Calculated properties

amorphous InGaZnO4 (cooled at 3 K/ps), O atom (bonded to 1 In, 1 Ga and 2 Zn; 3.32 Å from the defect) at an O vacancy holding one H (charge +1; as H on metal; the missing O was bonded to 1 In and 2 Ga; nearest metals Ga at 1.5 Å, Ga at 2.0 Å, In at 2.5 Å, In at 3.2 Å and Ga at 3.6 Å) by DFT-r2SCAN (remark: not checked against measurements; a learned potential made the glass; includes a lasting rearrangement of the glass; without the cell's charged background, about 0.2 eV higher per unit of positive charge; with the core hole its sign may differ) => initial-state O 1s core-level binding energy shift relative to the O average in the defect-free film 0.14 eV, ΔE$_B$(O 1s, initial state) with respect to the same site in the defect-free cell 0.00 eV